Compound & System & Theory & Remark & Initial-state O 1s binding-energy shift (relative to its element's mean in the defect-free film) [eV] & Initial-state O 1s binding-energy shift (relative to the same atom without the defect) [eV] \\
\hline
amorphous multicomponent oxide with In, Ga and Zn cations in a mole ratio of 2:1:2 & O atom (bonded to 2 In and 2 Zn; 2.90 Å from the defect) at interstitial H (charge -1; as H on metal; nearest metals Zn at 1.6 Å, Ga at 1.8 Å, In at 3.0 Å, Zn at 3.5 Å and In at 3.5 Å) & r2SCAN & not checked against measurements; a learned potential made the glass; usually not the lowest form at this charge; includes a lasting rearrangement of the glass; without the cell's charged background, about 0.2 eV higher per unit of positive charge; with the core hole its sign may differ & -0.19 & 0.18 \\
amorphous multicomponent oxide with In, Ga and Zn cations in a mole ratio of 1:1:2 & O atom (bonded to 2 In and 2 Zn; 3.66 Å from the defect) at interstitial H (charge +1; as a hydroxyl; nearest metals In at 2.5 Å, Zn at 2.5 Å, In at 2.7 Å, In at 2.7 Å and Zn at 2.7 Å) & r2SCAN & not checked against measurements; a learned potential made the glass; without the cell's charged background, about 0.2 eV higher per unit of positive charge; with the core hole its sign may differ & -0.54 & 0.13 \\
a-InGaZnO$_{4}$ obtained at a quenching rate of 3 K ps⁻¹ & O atom (bonded to 1 In, 1 Ga and 2 Zn; 3.55 Å from the defect) at interstitial H (charge +1; as a hydroxyl; nearest metals Zn at 2.6 Å, Ga at 2.6 Å, Zn at 2.7 Å, In at 2.8 Å and In at 3.2 Å) & r2SCAN & not checked against measurements; a learned potential made the glass; includes a lasting rearrangement of the glass; without the cell's charged background, about 0.2 eV higher per unit of positive charge; with the core hole its sign may differ & -0.49 & -0.14 \\
amorphous In-Ga-Zn oxide (In:Ga:Zn = 1:3:2) & O atom (bonded to 1 In, 2 Ga and 1 Zn; 2.96 Å from the defect) at an O vacancy holding one H (charge +1; as H on metal; the missing O was bonded to 2 In and 1 Ga; nearest metals Ga at 1.8 Å, In at 2.1 Å, In at 2.2 Å, Ga at 3.1 Å and Ga at 3.2 Å) & r2SCAN & not checked against measurements; a learned potential made the glass; without the cell's charged background, about 0.2 eV higher per unit of positive charge; with the core hole its sign may differ & 1.17 & 0.19 \\